hybrid DFT (HSE06) run on silicon, Ti at a substitutional site, charge -1, spin 1/2, about D2d symmetry, nucleus: Si with 4 Si at 2.34 to 2.36 Å, 5.98 Å from the atom with the most spin, mean of 8 alike (remark: sensitive to the k-mesh; the isotropic part lacks core polarization) finished: weakest principal silicon-29 hyperfine coupling = 0.86 MHz, ²⁹Si principal hyperfine coupling constant (intermediate in magnitude) = 1.13 MHz, largest-magnitude principal value of the ²⁹Si hyperfine tensor = 1.19 MHz